Computed values

compound & symmetry & functional & density of states within about 0.2 eV of the Fermi level [states/eV per atom] \\
\hline
CoAuP & P4/nmm & LDA & 0.945 \\